Mg4CdTe5 (I-4m2, tetragonal) was studied in HSE06+D3, where its net spin moment equals 0.0 μB/atom. Within HSE06+D3, PdPt17S36 (P2/m) is found to have a net spin moment of 0.0 μB/atom. RaB2O4 (R-3c, rhombohedral) was studied in r²SCAN+rVV10, where its net spin moment equals 0.0 μB/atom. GdAl22O34 (P-1) was studied in r²SCAN, where its net spin moment equals 0.0 μB/atom. Within r²SCAN, CsSr2LaRu8As8 (P4/mmm, tetragonal) is found to have a net spin moment of 0.0 μB/atom. Li2SrSiO4 (lithium strontium orthosilicate) (I-42m, tetragonal) was studied in HSE06, where its net spin moment equals 0.0 μB/atom. Cd6GeTe8 (F-43m, cubic) was studied in r²SCAN+rVV10, where its net spin moment equals 0.0 μB/atom. Within r²SCAN, Na4Mg2Al20O33F2 (R-3m, rhombohedral) is found to have a net spin moment of 0.0 μB/atom.